indium gallium phosphide (InGa2P3) (#119), temperature: 300
functional: Boltzmann equation in r²SCAN+rVV10
r²SCAN+rVV10 κ_l,avg at T = 300 K: 48.2 W/m·K
worst-direction phonon thermal conductivity k_ph at 300 K (Boltzmann transport, r2SCAN): 34.59 W/m·K
κ_L anisotropy (max/min) at 300 K from the r²SCAN phonon BTE: 1.59
mean relative phonon linewidth at 300 K (BTE, r2SCAN): 0.36 %
r2SCAN BTE coherent share of κ_lat at 300 K: 0.11 %

ordered WSe1.5S0.5 (#194), temperature: 300
functional: Boltzmann equation in r²SCAN+rVV10
r²SCAN+rVV10 κ_l,avg at T = 300 K: 38.3 W/m·K
worst-direction phonon thermal conductivity k_ph at 300 K (Boltzmann transport, r2SCAN): 2.64 W/m·K
κ_L anisotropy (max/min) at 300 K from the r²SCAN phonon BTE: 21.25
mean relative phonon linewidth at 300 K (BTE, r2SCAN): 0.22 %
r2SCAN BTE coherent share of κ_lat at 300 K: 1.30 %

MoOS (#160), temperature: 300
functional: Boltzmann equation in r²SCAN+rVV10
r²SCAN+rVV10 κ_l,avg at T = 300 K: 75.2 W/m·K
worst-direction phonon thermal conductivity k_ph at 300 K (Boltzmann transport, r2SCAN): 3.75 W/m·K
κ_L anisotropy (max/min) at 300 K from the r²SCAN phonon BTE: 29.59
mean relative phonon linewidth at 300 K (BTE, r2SCAN): 0.30 %
r2SCAN BTE coherent share of κ_lat at 300 K: 0.04 %

indium gallium nitride (InGa2N3) (#44), temperature: 300
functional: Boltzmann equation in r²SCAN+rVV10
r²SCAN+rVV10 κ_l,avg at T = 300 K: 84.5 W/m·K
worst-direction phonon thermal conductivity k_ph at 300 K (Boltzmann transport, r2SCAN): 72.99 W/m·K
κ_L anisotropy (max/min) at 300 K from the r²SCAN phonon BTE: 1.42
mean relative phonon linewidth at 300 K (BTE, r2SCAN): 0.23 %
r2SCAN BTE coherent share of κ_lat at 300 K: 0.10 %